Simulation summary

Ru2CrV5 in I4/mmm by r²SCAN → absorption cross section per unit volume of a small sphere in water from 400 to 700 nm 7.5 μm²/μm³, absorption cross section per unit volume of a small sphere in water from 700 to 1350 nm 3.2 μm²/μm³
Mg3Al in Imm2 by r²SCAN → absorption cross section per unit volume of a small sphere in water from 400 to 700 nm 4.8 μm²/μm³, absorption cross section per unit volume of a small sphere in water from 700 to 1350 nm 1.1 μm²/μm³
Ir3Ru3W2 in Pm by r²SCAN → absorption cross section per unit volume of a small sphere in water from 400 to 700 nm 5.7 μm²/μm³, absorption cross section per unit volume of a small sphere in water from 700 to 1350 nm 3.0 μm²/μm³
PtIrGe2 in Pmc21 by r²SCAN → absorption cross section per unit volume of a small sphere in water from 400 to 700 nm 9.6 μm²/μm³, absorption cross section per unit volume of a small sphere in water from 700 to 1350 nm 3.8 μm²/μm³